compound; case; theory; remark; result
reaction HBr* + O* → OH* + Br* on Mo(321); -; rev-vdW-DF2; this method missed its lab check; E_act vs. separately adsorbed reactants 0.09 eV
RP-structured Ba₂HfO₄; (001) layer biaxially strained by -2%, I4/mmm space group; r2SCAN+rVV10; not checked against measurements; "average bond length d_av of Ba 2.842 Å; length of the shortest bond to any barium atom 2.663 Å; Ba-site ECoN 8.8; largest barium shift from the ideal position 0.09 Å; average bond length d_av of Hf 2.059 Å; length of the shortest bond to any hafnium atom 2.035 Å"